Computed values

| Crystal | Symmetry | System | Method | Remark | Result |
|---|---|---|---|---|---|
| SnInCdAu₂ | P6̄m2 | point defect Ag(In) (site 2 of 2), 25% Ag doping | DFT (PBE) | - | density of states within about 0.4 eV of the Fermi energy 0.385 states/eV per atom |
| δ′-Ti2N | I41/amd | B substituting for N, 1 in 10 | MACE-MPA-0 (machine-learned potential) | - | substitution energy 3.1 eV |
| WTaCSi | P1̄ | point defect V(Ta)⁰ (16-fold site), +1.2% biaxial strain in the (001) plane of the ordered structure, 24-atom supercell | PW91 | - | density of states within about 0.4 eV of the Fermi energy 0.398 states/eV per atom |
| WTaS₂Se₂ | P3m1 | point defect Br(Se) (next to 3 W), sublattice concentration 1/8 | r2SCAN meta-GGA | doubtful: it includes the strain energy of another functional's geometry | substitution energy 1.0 eV |